Calculated properties

formula; symmetry; case; functional; remark; magnetic moment [Bohr magnetons per atom]
Eu2Cu2In; Immm, orthorhombic; -; hybrid DFT (HSE06); -; 2.89
ScNiCoIn; F-43m, cubic; -; GAM; -; 0.27
Co2AgAl; P3m1, trigonal; -; DFT (r2SCAN); -; 0.91
NiP2O6; C2/m, monoclinic; in the NiV2O6 lattice; DFT (r2SCAN); doubtful: it relaxed to a cell whose proportions differ from the given one's by over 8%; 0.22
NbCoGa2; P4/mmm; on the lattice of VCoGa2; DFT-PBEsol; -; 0.05
Hf5Cr; P4/mmm, tetragonal; -; DFT (r2SCAN); -; 0.43
Ba2FeTaO6; Fm-3m, cubic; -; r2SCAN+rVV10; not the ground state; 0.50
GdGa3O6; R3, rhombohedral; ε_[0001] = -1.2%, uniaxial; LDA+U; -; 0.70
Ti3Cr2Si2C7; R3m, rhombohedral; in the Ti3Mo2Si2C7 lattice; DFT-PBEsol; -; 0.23
AuNi7; Fm-3m, cubic; -; DFT-PBEsol; -; 0.50
CoNiAgIr; Pmm2, orthorhombic; uniaxial ε_[010] = +1%, ε⊥ = 0; DFT-PBEsol; -; 0.66
L12 NiPt3; Pm-3m; -; WC; doubtful; 0.31